## Ag3CdNiSe4 (P-43m, cubic), FM
PBE results
atomic volume: 25.3 A^3/atom